Calculated properties

- SrZn2In (Pmma): r²SCAN spectral width of the indefinite-permittivity range 0.00 eV, interband ε2 averaged over 800–2500 nm 23